Formula & Case & Theory & Remark & Result \\
\hline
bare, distorted (100) surface of cubic TaN & surface Ta atom (bonded to 5 N, and to O of the adsorbate; 0.6 Å below the adsorbate-free surface's top heavy atom) beside reacted CO (turned into CNO (with N from the slab, on Ta)), surface coverage 0.65 nm⁻² & PBEsol ΔSCF on r2SCAN+rVV10 geometries & its lab check passed, but had no case like this; the thin slab distorts; the surface is metastable, as it has a lower form; includes a rearrangement of the slab; the slab is probably too thin, so it may be 0.4 eV off; its calibration, in a metal, may not carry over; other products may be lower & Ta 4f7/2 binding energy (referenced to the Fermi level, calibrated to one measured line) 23.80 eV \\
bare Ta(110) & surface Ta atom (bonded to H and 10 Ta; level with the adsorbate-free surface's top heavy atom; one of 2 alike) beside reacted EtSH (split into C2H5S (on Ta) and H (on Ta)), coverage 0.81 per nm² & PBEsol ΔSCF on r2SCAN+rVV10 geometries & its lab check passed, but had no case like this; other products may be lower & Ta 4f7/2 binding energy (referenced to the Fermi level, calibrated to one measured line) 22.01 eV; ΔEB(Ta 4f7/2) relative to the substrate line 0.44 eV \\